Calculated properties

Q: What does r²SCAN give for a (001)-oriented orthorhombic PtSrBa2 surface (Pnna) (terminated by a half layer of Sr over Pt)?
A: The Δz of surface Sr (positive away from the slab center) is -0.09 angstrom.

Q: What does r2SCAN with HSE06 band edges give for Na on Hf's site in monoclinic HfO2 (P21/c)?
A: The number of unpaired electrons per defect of charge -1 is 0.00, the number of unpaired electrons per defect of charge -2 is 1 and the number of unpaired electrons per defect of charge -3 is 0.00.

Q: What does r²SCAN give for the (110) surface of Ru2MnAl (Fm-3m) (ending in Ru2MnAl over Ru2MnAl)?
A: The magnetization integrated within the sphere around each topmost Mn atom is 3.62 Bohr magnetons.

Task: estimate the r²SCAN result for a missing hafnium atom (VHf) in tetragonal HfSiO4 (I41/amd).
Answer: (2-/0) CTL above the VBM 0.84 eV

Task: estimate the r²SCAN result for a (100)-oriented monoclinic Mg2Ge2As3P surface (C2) (terminated by a half layer of As over MgGe).
Answer: specific surface energy 0.8 J/m2

In the lab, AlSb (phase not stated) shows an ionisation energy of 5.22 eV (photothreshold).
Task: estimate the r2SCAN+rVV10 result for a (11-20)-oriented wurtzite AlSb surface (terminated by AlSb over AlSb, from the bulk band edges).
Answer: ionization energy 4.9 eV

Task: estimate the r2SCAN+rVV10 result for the (021) surface of CoC4N2H4Cl2 (Cmmm) (ending in 2 H over C2Cl, from the bulk band edges).
Answer: ionization energy 6.0 eV

Q: What does r²SCAN give for a (31-1)-oriented monoclinic IrPtSr2O6 surface (C2/m) (terminated by O over O, O and Sr, from the bulk band edges)?
A: The ionization energy is 4.8 eV.

Task: estimate the r2SCAN with HSE06 band edges result for a missing sulfur atom (VS) in orthorhombic GaCuSeS (I212121).
Answer: (0/2+) CTL above the VBM 0.19 eV and (0/2+) CTL below the CBM 1.56 eV

Task: estimate the r2SCAN+rVV10 with HSE06 band edges result for a missing indium atom (VIn) in triclinic In3AsSe6 (P-1) (Wyckoff 2i, x = 0.24, y = 0.68, z = 0.28, growth conditions giving the defect its lowest formation energy) (remark: further charges may be stable).
Answer: formation energy (charge +1, Fermi level at VBM) 0.47 eV, formation energy (charge -1, Fermi level at VBM) 1.11 eV and formation energy (charge -3, Fermi level at VBM) 3.22 eV

Task: estimate the r²SCAN result for a (010)-oriented monoclinic Ca2SiO4 surface (P21/c) (terminated by Ca over O, O, Ca and O).
Answer: calculated band gap at the surface 3.56 eV

Q: What does r²SCAN give for a (101)-oriented tetragonal CuSrSeF surface (P4/nmm) (terminated by Sr over CuF)?
A: The filled surface-state level above Ev is 0.13 eV, the onset of empty surface states below the bulk CB edge is 0.40 eV and the isotropic surface stress f (tensile positive) is 0.0 N/m.